First-principles data

cubic BeO (beryllia) (space group #225) by r2SCAN meta-GGA => net magnetization 0.0 Bohr magnetons per atom
rhombohedral Pb4SnTeS4 (space group #160) by r²SCAN+rVV10 => shear elastic modulus 31 GPa, E 78 GPa